DFT results

DFT (r2SCAN) predicts that a free-standing 3.03 nm thick (110) film of Cu [Fm-3m] (24 atomic layers) (remark: this method missed its lab check on elements' work functions) has a work function Φ of 4.37 eV.
r2SCAN+rVV10 gives initially bare Ru(10-10), after adsorbing 26.2 O per nm² (0.92 nm² cell) (remark: a rebuilt layer, which a real surface needn't reach; r2SCAN+rVV10's magnetism here may be an artefact; this method missed its lab check on level shifts) a Φ of 5.73 eV and a work function change relative to the unmodified surface of 0.87 eV.
RPBE//r2SCAN+rVV10 predicts that F adsorbed on clean Mo(100), coverage 2.5 nm⁻² (0.79 nm² cell) (remark: a rebuilt layer, which a real surface needn't reach; r2SCAN+rVV10 missed its lab check on level shifts; r2SCAN+rVV10's magnetism here may be an artefact) has a Φ of 4.17 eV and a work function change relative to the unmodified surface of 0.27 eV.
rev-vdW-DF2 gives an overlayer of C atoms on C49-TiSi2(021) (Si termination, a < c < b) (1.36 nm² cell) a work function at a coverage of 0.7 per nm² of 4.89 eV, a mean atoms-in-molecules (Bader) net charge per adsorbate at 0.7 per square nanometre of -2.25 e, a work function at a coverage of 2.2 per nm² of 4.81 eV, a mean atoms-in-molecules (Bader) net charge per adsorbate at 2.2 per square nanometre of -2.25 e, a work function at a coverage of 3.7 per nm² of 4.70 eV and a mean atoms-in-molecules (Bader) net charge per adsorbate at 3.7 per square nanometre of -2.25 e.
PBEsol on rescaled r2SCAN geometries predicts that a free-standing 1.84 nm thick (111) film of cobalt disilicide (CoSi2) [Fm-3m] (18 atomic layers, both faces Si-terminated and cut 0.77 Å above the next Co layer, with 8.2 O atoms/nm² adsorbed in an ordered layer on the top face) (remark: this method missed its lab check on elements' work functions) has an average work function of the top and bottom surfaces of 6.03 eV.
rev-vdW-DF2 gives an adlayer of BH on Ir(111) (1.03 nm² cell) a work function at a coverage of 15.5 per nm² of 5.60 eV, a mean atoms-in-molecules (Bader) net charge per adsorbate at 15.5 per square nanometre of 0.37 e, a work function at a coverage of 17.4 per nm² of 5.07 eV, a mean atoms-in-molecules (Bader) net charge per adsorbate at 17.4 per square nanometre of 0.32 e, a work function at a coverage of 21.3 per nm² of 5.07 eV and a mean atoms-in-molecules (Bader) net charge per adsorbate at 21.3 per square nanometre of 0.21 e.